Crystal, Space group, Case, Theory, Remark, Result
Ag3Ga2AlSe6, "I-4, #82", -, r2SCAN meta-GGA, -, E_above_hull 0.0 meV atom⁻¹; cohesive energy 3.36 eV per atom; density 5.38 g/cm3
Sr5Al9, R-3m, "(10-11) surface, ending in half a plane of Sr over Sr and Al", r2SCAN meta-GGA, -, tensile surface stress τ averaged over in-plane directions 0.5 N/m
BaCaMgAsP, "Cmc2_1, #36", "lanthanum dopant on a barium site (La_Ba), at the chemical potential limit most favorable to the defect", r²SCAN+rVV10 with HSE06 band edges, further charges may be stable, ΔHf (EF = E_VBM + Eg/2) 0.13 eV
M'-type YTaO4, -, "yttrium antisite on the tantalum site (Y_Ta), at the chemical potential limit most favorable to the defect", r²SCAN with HSE06 band edges, further charges may be stable, ΔEf(q = 0) with the Fermi energy at the VBM 3.84 eV; ΔEf(q = -1) with the Fermi energy at the VBM 4.50 eV; ΔEf(q = -2) with the Fermi energy at the VBM 6.18 eV